Simulation summary

formula	symmetry	system	expt.	functional	remark	result
Al2GaN3	I-4m2, no. 119	(100) surface plane, d_slab = 9.4 Å	-	hybrid DFT (HSE06)	-	surface formation energy 2.27 J m-2
CuK2O2	I4/mmm, no. 139	(110) surface plane, d_slab = 10.9 Å	-	hybrid DFT (HSE06)	-	net magnetization 0.20 μB per atom
ordered Sr0.25Ca0.75Zn2	Cm, no. 8	neutral Zn vacancy (VZn) (site 2 of 4), simulation box of 36 atoms	-	DFT (LDA)	-	electronic density of states near the Fermi level (within about 0.4 eV) 0.558 states/eV per atom
Co5Cr	Amm2, no. 38	(010) surface plane, d_slab = 7.4 Å	-	DFT (PBEsol)	doubtful	avg. NN distance rNN 2.382 Å; distance between the top and bottom atomic planes of the slab 6.312 Å; minimum distance between any two atoms 2.339 Å
Al4Cu3Ag2Ti	Cm, no. 8	-	-	DFT (PBEsol)	without LO-TO splitting	highest optical phonon frequency at Γ 361 1/cm
MoMg3N4	C2/m, no. 12	(100) surface plane, d_slab = 9.0 Å	-	TASK	-	theoretical smallest direct gap 3.135 eV
W5V4Nb	P4/mmm, no. 123	(110) surface plane, d_slab = 6.5 Å	-	r2SCAN+SOC	doubtful	electronic density of states near the Fermi level (within about 0.2 eV) 0.986 states/eV per atom
ordered Sr2.5Ca1.5NiS6	R32, no. 155	-	-	DFT (r2SCAN)	-	volume 22.9 Å³ per atom
Hg2CuTi-type GaFe2Cr	-	-	GaFe2Cr (L2_1, Fm-3m): saturation moment per atom 0.65 μB	TPSS	doubtful	net magnetization 0.50 μB per atom
Sn3Co2	P63/mmc, no. 194	-	-	optB86b-vdW	-	electronic density of states near the Fermi level (within about 0.2 eV) 0.738 states/eV per atom
Al5Rh6Ti	Cmmm, no. 65	-	-	DFT (PBEsol)	-	wavenumber of the lowest-lying optical phonon at the Brillouin zone centre (negative if imaginary) 129.7 1/cm
Ga6Cu3La2	P-62m, no. 189	(10-10) surface plane, d_slab = 13.1 Å	-	hybrid DFT (HSE06)	doubtful: it includes the strain energy of another functional's geometry	surface formation energy 1.13 J m-2